Calculated properties

Compound, Symmetry, Case, Method, Remark, Result
cyclic adsorbate cyclo[C(CHCH3)CHCHCHCH] on a Ni(111) slab, -, -, optB88-vdW//rev-vdW-DF2, the same calculation in rev-vdW-DF2 missed its lab check on binding energies, "adsorption Gibbs free energy ΔG_ads(T, p) at T = 200 °C and p = 10 Pa, harmonic approximation -1.30 eV; adsorption Gibbs free energy ΔG_ads(T, p) at T = 300 °C and p = 10 Pa, harmonic approximation -1.00 eV; adsorption Gibbs free energy ΔG_ads(T, p) at T = 400 °C and p = 10 Pa, harmonic approximation -0.71 eV"
the reaction CH3C(C)CH* → CH3C(C)C* + H* on Ir(111), -, -, r2SCAN+rVV10//rev-vdW-DF2, not checked against measurements, reaction energy with each species adsorbed separately 0.31 eV
3C-gallium phosphide, -, "Au-for-Ga substitution, net spin 1 μB at charge -1 and 0 μB at charge -2", r2SCAN, such values missed their lab check, "reorganization energy in charge state -1, from the optimized geometry of charge state -2 0.12 eV; S (q = -1, from the q = -2 geometry) 7.0; effective vibrational quantum ħΩ at charge -1 along the generalized coordinate Q between charge states -1 and -2 15 meV; reorganization energy in charge state -2, from the optimized geometry of charge state -1 0.13 eV; S (q = -2, from the q = -1 geometry) 7.1; effective vibrational quantum ħΩ at charge -2 along the generalized coordinate Q between charge states -1 and -2 16 meV"
osmium, P63/mmc, glide on (10-11) with slip vector 1/3[-12-10], RPBE on r2SCAN geometries, not checked against measurements, "unstable stacking energy, atoms relaxed only perpendicular to the fault plane 2026 mJ/m²"
the gas-phase dissociative electron attachment e⁻ + AlCl(OtBu) → AlCl + OtBu⁻, -, -, PBE0-D3(BJ)//ωB97X-D3(BJ), not checked against measurements, thermodynamic threshold (T = 0 K) 1.22 eV
P21/c monoclinic phase of HfO2 with Gd dopants at 6.25% of cation sites and charge-neutralizing O vacancies at 1.56% of sites, -, "stress-free, one quasi-random Hf30Gd2O63 cell", r2SCAN, -, "mean static dielectric constant at fixed strain 17.5; lowest principal static dielectric constant at constant strain 14.9; ε2^S (static, ε1^S ≤ ε2^S ≤ ε3^S, principal values) 18.0; largest eigenvalue of the static dielectric tensor at fixed strain 19.7"
gas-phase dissociative ionization e⁻ + nOctSH → CH3CH2CH2CH2CH2CH2CH2 + CH2SH⁺ + 2 e⁻, -, parent molecule: 1-octanethiol, r2SCAN-D4//ωB97X-D3(BJ), not checked against measurements, thermodynamic threshold (T = 0 K) 10.86 eV
step in which adsorbed CH3N(CH3)CH2C(CH3)(O)O and adsorbed O react to give adsorbed CH3N(CH2)CH2C(CH3)(O)O and adsorbed OH on Cu(111), -, -, r2SCAN+rVV10//rev-vdW-DF2, the same calculation in rev-vdW-DF2 missed its lab check, energy barrier measured from the isolated adsorbed reactants 1.18 eV